Calculated properties

crystal	space group	system	theory	result
YAl3N4	I-42m	on the lattice of YGa3N4	EV93	mean electronic relative permittivity 5.468; long-wavelength refractive index (mean over directions) 2.338; birefringence (extraordinary less ordinary index) 0.009
Ba2CaB2O6	C2/m	-	DFT-PBEsol	mean electronic relative permittivity 3.498; long-wavelength refractive index (mean over directions) 1.870